- Si:Ga (N_Ga = 10^20.1 cm⁻³, T_growth = 1200 °C): r²SCAN (remark: in holes, at the solubility limit) log₁₀(doping limit/cm⁻³) 20.51
- vacancy-ordered double perovskite cesium chlorostannate: TASK TASK-calculated energy separation between the lowest direct gap and the fundamental gap 0.00 eV